Computed values

- ZnInF5 (C2/c): DFT-PBEsol average electronic part of the relative permittivity 2.522, directionally averaged long-wavelength refractive index 1.588
- Ag2CdVTe4 (I-42m), -1.5% uniaxial strain along [001]: SevenNet-0 (machine-learned potential) (remark: without LO-TO splitting) ω_max(Γ) 201 cm^-1